Calculated properties

Within r2SCAN, ordered K0.5Na0.5AlTe2 [I422] (remark: without LO-TO splitting) is found to have a highest Γ-point phonon frequency of 343 1/cm.